Ba2SrMnS4O2 (space group I4/mmm); OFR2; net moment 0.1 μB per atom
monoclinic CuCrBa4F12 (space group No. 12); DFT-PBEsol; net moment 0.2 μB per atom
Co2Fe2Ge, (0001) film, ~12 Å thick, indexed on the ordered crystal's axes, outermost Fe replaced by Ni; DFT (r2SCAN); net moment 1.4 μB per atom
Ta3V3Si2Ge (space group P-6); DFT-PBEsol; net moment 0.2 μB per atom
trigonal NiPtCo2Fe2 (space group No. 164); WC; net moment 1.6 μB per atom
MnFeCoNi (space group I-4m2); TASK; net moment 2.2 μB per atom [measured: MnFeCoNi (fcc, Fm-3m): saturation moment per atom = 0.19 μB (as-cast, not at 0 K)]
tetragonal FeSb2O6 (space group No. 136); N12; net moment 0.5 μB per atom
tetragonal In2CoSc3 (space group No. 123); hybrid DFT (HSE06); net moment 0.1 μB per atom